Computed values

Ni4N in Pm-3m, -0.8% biaxial strain in the (001) plane | PET-OMat-S (machine-learned potential) | mean atomic volume: 10.2 Å³/atom
trigonal As2Ba2Sr in P-3m1 | DFT (LDA) | mean atomic volume: 33.8 Å³/atom
tetragonal AgCu2Ti in P4mm | DFT (r2SCAN) | E_f: 0.05 eV per atom
tetragonal AuNbTi in P4/nmm, under an applied pressure of 16 GPa | DFT (PBEsol) | lowest optical-branch frequency at the BZ center (negative for an imaginary mode): 88.98 1/cm